Crystal & Space group & System & Theory & Result \\
\hline
intermetallic LaZr$_3$ & P4/mmm & - & WC & density of states within about 0.2 eV of the Fermi level 1.522 states/eV per atom; mean Fermi velocity 3.043 10⁵ m/s \\
YLaNi4Ga2 & P-6m2 & - & r²SCAN+rVV10 & density of states within about 0.2 eV of the Fermi level 0.590 states/eV per atom \\
LuSi & Cmcm & - & LAK & density of states within about 0.2 eV of the Fermi level 0.395 states/eV per atom \\
intermetallic ZrAu$_2$Ga & Fm$\bar{3}$m & constrained to the ZrCu$_2$Ga lattice & HSE06 & density of states within about 0.2 eV of the Fermi level 0.237 states/eV per atom \\